Calculated properties

[r2SCAN] GST-124 (space group R-3m, #166): volume = 30 A^3/atom
[r2SCAN+D4] C2Cl4N3P (space group Cmcm, #63), pressurized to 0.5 GPa: volume = 19 A^3/atom